DFT results

Crystal; Space group; Case; Functional; Result
Ag2HgSiTe4; I-42m, tetragonal; Co on the Ag site; the study of a defect (r2SCAN+rVV10, against HSE06's band edges); defect formation energy at mid-gap under the most favorable growth conditions 1.00 eV
β-magnesium molybdate; C2/m, monoclinic; Mo self-interstitial; the study of a defect (r2SCAN, against HSE06's band edges); "defect formation energy at mid-gap under the most favorable growth conditions 3.22 eV; ΔEf of the interstitial (EF at mid-gap, μ of the pure element) 1.50 eV"
AcH2I; P-3m1, trigonal; O on the H site; the study of a defect (r2SCAN+rVV10, against HSE06's band edges); defect formation energy at mid-gap under the most favorable growth conditions 1.52 eV
BeCdTe2; Pna21, orthorhombic; Na on the Cd site; the study of a defect (r2SCAN+rVV10, against HSE06's band edges, with one trapped carrier's self-interaction removed); defect formation energy at mid-gap under the most favorable growth conditions 0.00 eV